Calculated properties

When gaseous CrO2I2 (name: diiododioxochromium) is calculated with binary-encounter-Bethe (BEB) theory on G0W0 levels//ωB97X-D3(BJ) (remark: not checked against measurements), the electron-impact total ionization cross section (TICS) at 10 eV is 0.0117 Å², the electron-impact total ionization cross section (TICS) at 12 eV is 1.06 Å², the electron-impact total ionization cross section (TICS) at 15 eV is 3.59 Å², the electron-impact total ionization cross section (TICS) at 20 eV is 7.48 Å², the electron-impact total ionization cross section (TICS) at 30 eV is 12.3 Å² and the electron-impact total ionization cross section (TICS) at 50 eV is 15.8 Å².
When gaseous TeH(NMe2) (name: (dimethylamido)hydridotellurium) is calculated with binary-encounter-Bethe (BEB) theory on G0W0 levels//ωB97X-D3(BJ) (remark: not checked against measurements), the electron-impact total ionization cross section (TICS) at 10 eV is 0.714 Å², the electron-impact total ionization cross section (TICS) at 12 eV is 1.73 Å², the electron-impact total ionization cross section (TICS) at 15 eV is 3.51 Å², the electron-impact total ionization cross section (TICS) at 20 eV is 6.77 Å², the electron-impact total ionization cross section (TICS) at 30 eV is 11.1 Å² and the electron-impact total ionization cross section (TICS) at 50 eV is 14.1 Å².
When gaseous MoCl4(NCMe) (name: (acetonitrile)tetrachloromolybdenum) is calculated with binary-encounter-Bethe (BEB) theory on G0W0 levels//ωB97X-D3(BJ) (remark: not checked against measurements), the electron-impact total ionization cross section (TICS) at 10 eV is 0.226 Å², the electron-impact total ionization cross section (TICS) at 12 eV is 1.07 Å², the electron-impact total ionization cross section (TICS) at 15 eV is 4.60 Å², the electron-impact total ionization cross section (TICS) at 20 eV is 10.7 Å², the electron-impact total ionization cross section (TICS) at 30 eV is 18.8 Å² and the electron-impact total ionization cross section (TICS) at 50 eV is 25.0 Å².
We ran binary-encounter-Bethe (BEB) theory on Hartree-Fock orbitals with an ωB97M-V threshold on gaseous MoF2(NH2) (name: amidodifluoromolybdenum) (remark: not checked against measurements) and found that its electron-impact total ionization cross section (TICS) at 10 eV is 0.0558 Å² and its electron-impact total ionization cross section (TICS) at 12 eV is 0.230 Å².
We ran binary-encounter-Bethe (BEB) theory on G0W0 levels//ωB97X-D3(BJ) on gaseous Ta(NEt)Br3 (name: tribromo(ethylimido)tantalum) (remark: not checked against measurements) and found that its electron-impact total ionization cross section (TICS) at 10 eV is 0.0350 Å², its electron-impact total ionization cross section (TICS) at 12 eV is 1.03 Å², its electron-impact total ionization cross section (TICS) at 15 eV is 4.87 Å², its electron-impact total ionization cross section (TICS) at 20 eV is 11.1 Å², its electron-impact total ionization cross section (TICS) at 30 eV is 18.9 Å² and its electron-impact total ionization cross section (TICS) at 50 eV is 24.5 Å².
We ran binary-encounter-Bethe (BEB) theory on G0W0 levels//ωB97X-D3(BJ) on gaseous SnMe3(OSiMe3) (name: trimethyl(trimethylsiloxo)tin) (remark: not checked against measurements) and found that its electron-impact total ionization cross section (TICS) at 10 eV is 0.0355 Å², its electron-impact total ionization cross section (TICS) at 12 eV is 0.922 Å², its electron-impact total ionization cross section (TICS) at 15 eV is 3.78 Å², its electron-impact total ionization cross section (TICS) at 20 eV is 10.7 Å², its electron-impact total ionization cross section (TICS) at 30 eV is 20.2 Å² and its electron-impact total ionization cross section (TICS) at 50 eV is 27.4 Å².
When gaseous MoF (name: molybdenum monofluoride) is calculated with binary-encounter-Bethe (BEB) theory on G0W0 levels//ωB97X-D3(BJ) (remark: not checked against measurements), the electron-impact total ionization cross section (TICS) at 10 eV is 0.525 Å², the electron-impact total ionization cross section (TICS) at 12 eV is 1.27 Å², the electron-impact total ionization cross section (TICS) at 15 eV is 2.34 Å², the electron-impact total ionization cross section (TICS) at 20 eV is 3.96 Å², the electron-impact total ionization cross section (TICS) at 30 eV is 5.83 Å² and the electron-impact total ionization cross section (TICS) at 50 eV is 7.20 Å².
When gaseous Al(acac)3 (name: tris(acetylacetonato)aluminium) is calculated with binary-encounter-Bethe (BEB) theory on G0W0 levels//ωB97X-D3(BJ) (remark: not checked against measurements), the electron-impact total ionization cross section (TICS) at 10 eV is 0.888 Å², the electron-impact total ionization cross section (TICS) at 12 eV is 2.64 Å², the electron-impact total ionization cross section (TICS) at 15 eV is 7.04 Å², the electron-impact total ionization cross section (TICS) at 20 eV is 17.9 Å², the electron-impact total ionization cross section (TICS) at 30 eV is 34.0 Å² and the electron-impact total ionization cross section (TICS) at 50 eV is 47.9 Å².
We ran binary-encounter-Bethe (BEB) theory on Hartree-Fock orbitals with an ωB97M-V threshold on gaseous Ti(OMe)3(OSiMe3) (name: trimethoxo(trimethylsiloxo)titanium) (remark: not checked against measurements) and found that its electron-impact total ionization cross section (TICS) at 10 eV is 0.0867 Å², its electron-impact total ionization cross section (TICS) at 12 eV is 0.631 Å², its electron-impact total ionization cross section (TICS) at 15 eV is 2.62 Å², its electron-impact total ionization cross section (TICS) at 20 eV is 8.47 Å², its electron-impact total ionization cross section (TICS) at 30 eV is 17.8 Å² and its electron-impact total ionization cross section (TICS) at 50 eV is 26.1 Å².
We ran binary-encounter-Bethe (BEB) theory on G0W0 levels//ωB97X-D3(BJ) on gaseous InCl2(OPh) (name: dichloro(phenoxo)indium) (remark: not checked against measurements) and found that its electron-impact total ionization cross section (TICS) at 10 eV is 0.345 Å², its electron-impact total ionization cross section (TICS) at 12 eV is 1.08 Å², its electron-impact total ionization cross section (TICS) at 15 eV is 4.01 Å², its electron-impact total ionization cross section (TICS) at 20 eV is 9.62 Å², its electron-impact total ionization cross section (TICS) at 30 eV is 17.5 Å² and its electron-impact total ionization cross section (TICS) at 50 eV is 24.2 Å².
When gaseous GaCl2(NC4H8) (name: dichloro(pyrrolidino)gallium) is calculated with binary-encounter-Bethe (BEB) theory on G0W0 levels//ωB97X-D3(BJ) (remark: not checked against measurements), the electron-impact total ionization cross section (TICS) at 10 eV is 0.139 Å², the electron-impact total ionization cross section (TICS) at 12 eV is 0.495 Å², the electron-impact total ionization cross section (TICS) at 15 eV is 3.04 Å², the electron-impact total ionization cross section (TICS) at 20 eV is 8.09 Å², the electron-impact total ionization cross section (TICS) at 30 eV is 15.2 Å² and the electron-impact total ionization cross section (TICS) at 50 eV is 21.0 Å².